Simulation summary

DFT (PBEsol) gives cadmium zirconium nitride (CdZrN$_{2}$) [P3m1] a calculated E$_{g}$ (direct) of 1.338 eV.
DFT (PBEsol) predicts that cesium erbium oxide (CsErO$_{2}$) [R-3m] (lattice parameters set to CsScO$_{2}$ values) has a net magnetization of 0.8 μ_B/atom.
r2SCAN meta-GGA predicts that hafnium aluminum gallium nitride (Hf$_{6}$AlGaN$_{2}$) [Amm2] (ε_[001] = -0.8%, uniaxial) has an average volume per atom of 16 Å³/atom.
PET-MAD-S 1.6 (machine-learned potential) predicts that ZnPb$_{3}$Se$_{2}$Te$_{2}$ [R3m] has a frequency of the lowest Γ-point optical mode (negative values denote imaginary frequencies) of -26.52 cm^-1.
r2SCAN meta-GGA gives TiMo$_{2}$SiN$_{2}$ [P4mm] (lattice parameters set to CrMo$_{2}$SiN$_{2}$ values) a density of electronic states g(E) within roughly 0.2 eV on either side of the Fermi level of 0.838 states/eV per atom.
SevenNet-l3i5 (machine-learned potential) predicts that AgSbTe [Pnma] has a Hill-averaged shear modulus G$_{H}$ of 7.24 GPa, a VRH Young's modulus of 20.06 GPa, a Poisson's ratio from the Hill-averaged bulk and shear moduli of 0.386, a polycrystalline longitudinal sound velocity of 2.560 km/s, an aggregate shear-wave velocity V$_{S}$ of 1.104 km/s and a Debye temperature derived from elastic moduli of 115.4 K.
r2SCAN meta-GGA gives tantalum chromium carbide (Ta$_{4}$CrC$_{4}$) [I4/m] (lattice parameters set to Ta$_{4}$NbC$_{4}$ values) a calculated E$_{g}$ of 0.0 eV.
MACE-MPA-0 (machine-learned potential) predicts that Fe$_{2}$P$_{2}$O$_{7}$ [C2/m] (ε = +1% along [010], all other strain components zero) (remark: doubtful: it relaxed to a cell whose proportions differ from the given one's by over 8%) has a strain energy of 0.637 meV/atom and a stress along the uniaxial loading direction (positive for tension) of 1.767 GPa.
r2SCAN meta-GGA predicts that vanadium platinum silicide (VPt$_{4}$Si$_{5}$) [P3m1] (+1.6% (0001) biaxial strain) has a calculated E$_{g}$ of 0.0 eV.
r2SCAN meta-GGA gives strontium bismuth iodide (Sr$_{2}$BiI) [R-3m] a heat of formation of -1.5 eV atom⁻¹.
DFT-LDA gives C$_{6}$H$_{6}$F$_{8}$O$_{6}$ [C2/c] (pressure: 1 GPa) a calculated E$_{g}$ of 4.6 eV.
r2SCAN meta-GGA gives Mg$_{2}$RuCu intermetallic [P4/mmm] an a of 4.164 angstrom, a c-axis length of 3.423 angstrom, a density of 5.967 g/cm^3, a mean NN distance of 2.695 angstrom, a shortest Ru nearest-neighbour distance of 2.695 angstrom and a longest Ru–neighbour distance in the first coordination sphere of 2.944 angstrom.
rVV10 gives C$_{3}$H$_{3}$IN$_{2}$O$_{3}$ [P2$_{1}$/m] (pressure: 3 GPa) an average volume per atom of 11 Å³/atom.
HSE06 hybrid DFT predicts that WAlGe [I4mm] has a heat of formation of 0.0 eV atom⁻¹.
HSE06 hybrid DFT predicts that V2OH2F2 [C2/c] (+2.4% shear strain between [010] and [001]) (remark: doubtful) has a CBM effective mass of 2.85 m0.
PET-OMat-S (machine-learned potential) predicts that Ba$_{3}$GeBr$_{2}$ [Immm] (remark: without LO-TO splitting) has a highest optical phonon frequency at Γ of 129 cm^-1.
r2SCAN meta-GGA predicts that GaB$_{4}$P$_{5}$ [R3m] (-1.5% (0001) biaxial strain) has an a of 3.269 angstrom, a c-axis length of 41.62 angstrom, a density of 3.464 g/cm^3, a mean NN distance of 1.991 angstrom, a shortest P nearest-neighbour distance of 1.957 angstrom and a longest P–neighbour distance in the first coordination sphere of 1.994 angstrom.
DFT (PBEsol) predicts that KBa$_{2}$O$_{6}$I [R-3] (ε_[11-20] = +0.8%, uniaxial) (remark: doubtful: the cells may differ in a second way, such as a distortion that only some of them made, so their differences needn't come from the stated change) has a calculated E$_{g}$ (direct) of 3.115 eV.
PBE0@PBE predicts that A-type La$_{2}$O$_{3}$ has a calculated E$_{g}$ (direct) of 6.540 eV. Experiment gives La2O3 (C-form, Ia-3) an optical gap of 5.6 eV (film, onset of strong absorption, UV absorption edge).
HSE06 hybrid DFT gives Zn4SeSTe2 [Ama2] an energy relative to the I-4 ordering of 7.280 meV/atom.
r2SCAN meta-GGA gives Y3Ni4Si4 [Immm] a density of 5.833 g/cm^3, a mean NN distance of 2.547 angstrom, an a of 4.020 angstrom, a unit cell dimension b of 6.557 angstrom, a c-axis length of 13.26 angstrom and a mean first-shell distance at the Si site of 2.628 angstrom.
HSE06 hybrid DFT gives magnesium iron cobalt carbide (Mg$_{6}$FeCoC$_{8}$) [P-1] a calculated E$_{g}$ of 0.0 eV.
HSE06 hybrid DFT predicts that ZrSnSe$_{2}$Te$_{2}$ [P-3m1] (remark: doubtful: it includes the strain energy of another functional's geometry) has a heat of formation of -0.7 eV atom⁻¹.
DFT-LDA predicts that CrHg$_{3}$ intermetallic [I4/mmm] (remark: not the ground state) has a net magnetization of 0.0 μ_B/atom.
DFT (PBEsol) gives Hg2GeS4 [I-42m] a harmonic mean of the directional hole effective masses of 0.332 m0 and a median optical transition energy of 4.473 eV.
PET-OMat-S (machine-learned potential) predicts that Sc$_{8}$SnGe$_{3}$N$_{2}$ [Amm2] has an average volume per atom of 19 Å³/atom.
HSE06 hybrid DFT gives Lu2SiSe [R-3m] a stiffness matrix element C33 of 129.3 GPa, a stiffness matrix element C44 of 59.78 GPa, a Poisson's ratio from the Hill-averaged bulk and shear moduli of 0.214, a polycrystalline longitudinal sound velocity of 4.070 km/s, an aggregate shear-wave velocity V$_{S}$ of 2.455 km/s and a Debye temperature derived from elastic moduli of 282.6 K.
DFT (PBEsol) predicts that lutetium palladium zinc silicide (Lu$_{2}$Pd$_{3}$ZnSi$_{4}$) [P-4m2] has a density of 8.644 g/cm^3, a mean NN distance of 2.516 angstrom, an a of 3.908 angstrom, a c-axis length of 10.65 angstrom and an average distance from the Lu site to its 16 nearest neighbors of 3.156 angstrom.
DFT (PBEsol) predicts that calcium cobalt copper oxide (Ca$_{2}$CoCuO$_{4}$) [Immm] (Immm ordering, 50% unlike pairs) has a density of electronic states g(E) within roughly 0.4 eV on either side of the Fermi level of 0.606 states/eV per atom, a near-E$_{F}$ spin polarization of -48.20 %, a largest atomic spin magnetic moment of 2.308 μ_B and an energy relative to the Cmmm ordering of -31.54 meV/atom.
PET-MAD-S 1.6 (machine-learned potential) predicts that Hf$_{5}$Al intermetallic [P-62m] has a heat of formation of -0.1 eV atom⁻¹.
PET-MAD-S 1.6 (machine-learned potential) predicts that Pt$_{6}$GaSn intermetallic [Fm-3m] has an average volume per atom of 16 Å³/atom.
DFT (PBEsol) gives Hg$_{3}$Mg$_{5}$S$_{7}$Se [P3m1] an average volume per atom of 24 Å³/atom.